LaBiSb in Cmcm by r²SCAN+rVV10 => occupied Bi 6p band center relative to the Fermi level -2.71 eV, per-atom electron population of the occupied Sb(5s) states 1.7, occupied Sb 5s band center relative to the Fermi level -9.16 eV, per-atom electron population of the occupied Sb(5p) states 3.3, occupied Sb 5p band center relative to the Fermi level -2.65 eV